Computed values

| compound | system | theory | remark | result |
|---|---|---|---|---|
| reaction cyclo[C(CH(CH)(CH2))CCHC(CH3)(O)CCH]* → CH3C(O)CCHC(CCH)CH(CH)CH2* on Ru(10-15) | - | rev-vdW-DF2 | - | C-C distance in the transition state (breaking bond) 2.20 Å; magnitude of the transition state's imaginary frequency (rigid slab) 548 cm-1; net Bader charge on the adsorbate in the transition state -1.68 e; zero-point correction to the forward barrier -0.09 eV |
| CCHC(a) → CHC(a) + C(a) on Rh(111) precovered with 13.9 × 10¹⁴ O atoms/cm² | supercell area of 1.01 nm² | rev-vdW-DF2 | the saddle has no imaginary mode on a rigid slab; the surface itself rearranges; the layer rearranges into a higher form than its reference, and a lower one may exist; the barrier may be too low, as DFT didn't follow the whole path | C-C distance in the transition state (breaking bond) 2.95 Å; net Bader charge on the adsorbate in the transition state -0.38 e; zero-point correction to the forward barrier -0.06 eV |